First-principles data

| formula | case | method | remark | result |
|---|---|---|---|---|
| bulk 2H-WS2 | migration of the iron interstitial, charge state 0, unpaired electrons: 2 | HSE | this method missed its lab check | migration energy within the (0 0 1) plane 0.50 eV |
| Al | migration of the boron interstitial | r²SCAN | - | Em (3D) 1.02 eV |